Computed values

Formula; Symmetry; System; Functional; Remark; Result
Ni2AuSe4; P-1; 197Au Mössbauer spectrum; r2SCAN; -; "ΔEQ(Au) 3.01 mm/s; Vzz(Au) 28.0 ×10²¹ V/m²; quadrupole asymmetry parameter for gold 0.32"
rhombohedral O₂RbSm; R-3m; Rbᵢ defect, at the chemical potential limit most favorable to the defect; r2SCAN with HSE06 band edges; further charges may be stable; formation energy in the +1 charge state with the Fermi level at the valence band maximum 0.27 eV
monoclinic KHC₃O₂; P2₁/c; -; r2SCAN + SOC; The holes are so heavy that they may hop rather than move in bands, which the calculation assumes; thermoelectric power of the undoped crystal at 900 K -379 μV K⁻¹
Fe6Pd12Au; R-3; 197Au Mössbauer spectrum; r2SCAN; -; "ΔEQ(Au) 0.31 mm/s; Vzz(Au) 2.91 ×10²¹ V/m²; quadrupole asymmetry parameter for gold 0.00"
triclinic Cr₄KSe₈V; P-1; -; r2SCAN; -; V local moment 1.82 μ_B
Ba2V3O8(OH); P21/m; -; r2SCAN + SOC; -; "MAE/V 0.040 MJ/m³; magnetic anisotropy energy (MAE) 0.051 meV per magnetic atom"
orthorhombic lanthanum orthotantalate; -; W_Ta defect; r2SCAN with HSE06 band edges; "further charges may be stable; The perfect crystal gains by a distortion that a defect or a carrier set off in another calculation, so it is probably unstable at 0 K, and these numbers are for the undistorted form"; "(+1/0) donor level above the valence band 3.94 eV; (+1/0) donor level below the conduction band 0.97 eV; (0/-1) acceptor level above the valence band 4.18 eV; (0/-1) acceptor level below the conduction band 0.73 eV"
LiMg14MnO16; Pmmm; -; r2SCAN + SOC; -; "orbital moment of Mn for a-axis magnetisation -0.014 μ_B; local orbital moment on Mn for spin quantisation along the c axis -0.013 μ_B"
kyawthuite (bismuth antimonate); -; Cr_Sb defect, at the chemical potential limit most favorable to the defect; r2SCAN with HSE06 band edges; -; "formation energy in the +2 charge state with the Fermi level at the valence band maximum -0.47 eV; formation energy in the +1 charge state with the Fermi level at the valence band maximum 0.40 eV"
hexagonal MnPd₅; P-62m; -; PBEsol; -; "plasma frequency of the majority-spin carriers 3.5 eV; majority-spin DOS at EF 1.02 per eV per atom; e–ph coupling parameter λ_maj of majority-spin electrons 0.27; electron–phonon transport coupling constant λtr for majority-spin carriers 0.43; Drude plasma energy ħω_p in the minority-spin channel 2.9 eV; Fermi-level DOS of minority-spin electrons 0.46 per eV per atom"
monoclinic BiCs₂PrS₄; P2/m; -; HSE06; 4f levels left out; "calculated electronic band gap Eg with SOC included 2.12 eV; calculated Eg^dir (with SOC) 2.39 eV"
YBO2Te; Cmc21; at 300 K; r2SCAN; -; "phononic part of the thermal conductivity for heat flow along the crystallographic a axis 6.2 W/mK; lattice thermal conductivity along [001] 11 W/mK"
CoP2; P21/c; O on P's site, site 4e at 0.34 0.63 0.13; HSE06; further charges may be stable; "(+1/0) donor level above the valence band 0.22 eV; (+1/0) donor level below the conduction band 0.55 eV"
Ni2PtIn; I4/mmm; -; r2SCAN; -; "Vzz(Pt) -5.12 ×10²¹ V/m²; quadrupole asymmetry parameter for platinum 0.00"
Ti6IrSn; Amm2; -; r2SCAN; -; "Vzz(Ir) -8.07 ×10²¹ V/m²; quadrupole asymmetry parameter for iridium 0.87; Ir quadrupolar coupling magnitude 159 MHz; highest NQR transition frequency for Ir 89.2 MHz"
Cu3SbSe3; Pnma; on the r2SCAN structure; G0W0@r2SCAN; -; calculated lowest direct bandgap 1.43 eV
rhombohedral Ge₃Pt₂Rh; R-3c; -; r2SCAN; -; "Vzz(Pt) -20.4 ×10²¹ V/m²; quadrupole asymmetry parameter for platinum 0.00"
tetragonal AuBaPPd₂; P4/nmm; Au-197 Moessbauer spectrometry; r2SCAN; -; "ΔEQ(Au) -3.12 mm/s; Vzz(Au) -29.4 ×10²¹ V/m²; quadrupole asymmetry parameter for gold 0.00"
(O2)AuF6; P-1; -; r2SCAN+rVV10; -; "Vzz(Au) -7.37 ×10²¹ V/m²; quadrupole asymmetry parameter for gold 0.25; Au quadrupolar coupling magnitude 97.4 MHz; highest NQR transition frequency for Au 49.2 MHz"
tetragonal AuIn₈La₂; P4/mmm; Au-197 Moessbauer spectrometry; r2SCAN; -; ΔEQ(Au) -0.05 mm/s
tetragonal AuHfRh; I4mm; -; r2SCAN; -; "Vzz(Au) -25.8 ×10²¹ V/m²; quadrupole asymmetry parameter for gold 0.00; Au quadrupolar coupling magnitude 341 MHz; highest NQR transition frequency for Au 171 MHz"
Hf2V3Ir; R-3m; -; r2SCAN; -; "Vzz(Hf) -8.28 ×10²¹ V/m²; Hf quadrupolar coupling magnitude 674 MHz; highest NQR transition frequency for Hf 145 MHz"
monoclinic RhRuSe₄Ti; Cm; -; r2SCAN; -; "magnetic ordering (Curie) temperature 23 K; mean-field ordering temperature 30 K; ΘCW 30 K"
monoclinic KH₄C₂PO₆; P2₁; -; r2SCAN; -; "one-dimensional rms displacement of K atoms at 298 K 0.153 Å; one-dimensional rms displacement of H atoms at 298 K 0.189 Å; one-dimensional rms displacement of C atoms at 298 K 0.134 Å; one-dimensional rms displacement of P atoms at 298 K 0.116 Å; one-dimensional rms displacement of O atoms at 298 K 0.151 Å"
Bi2Si2O7; C2/m; V on Bi's site, in the growth that favours it most; r2SCAN with HSE06 band edges; -; formation energy with the Fermi level at midgap 0.65 eV
tetragonal AsAuLaO; P4/nmm; Au-197 Moessbauer spectrometry; r2SCAN; -; "ΔEQ(Au) 0.24 mm/s; Vzz(Au) 2.25 ×10²¹ V/m²; quadrupole asymmetry parameter for gold 0.00"
bilayer with Bi₂Te₂Se on top of HfNBr; -; -; HSE06 with a spin-orbit shift; -; "calculated band gap Eg of HfNBr 2.972 eV; calculated band gap Eg of Bi₂Te₂Se 0.506 eV"
moskvinite KNa₂O₁₅Si₆Y; -; at a temperature of 600 K; r2SCAN; -; percent of heat-carrying phonon scattering due to four-phonon processes 31
monoclinic GePtS₃; C2/m; -; r2SCAN + SOC; -; intrinsic σ/τ at 600 K 1.4e-05 ×10¹⁸ per Ω m s
V3Ir2Pt3; Immm; -; r2SCAN; -; "Vzz(Ir) 2.95 ×10²¹ V/m²; quadrupole asymmetry parameter for iridium 0.80; Ir quadrupolar coupling magnitude 58.2 MHz; highest NQR transition frequency for Ir 32.0 MHz"
monoclinic Cr₂Ni₆Ru; C2/m; -; r2SCAN + SOC; -; "μ_orb of Ru (spins ∥ b) 0.044 μ_B; orbital moment μL of Ru for spins parallel to [0.11 0 1] 0.046 μ_B"
monoclinic AuNiSb₄; P2₁/c; -; r2SCAN; -; "Vzz(Au) 3.34 ×10²¹ V/m²; quadrupole asymmetry parameter for gold 0.67; Au quadrupolar coupling magnitude 44.1 MHz; highest NQR transition frequency for Au 23.6 MHz"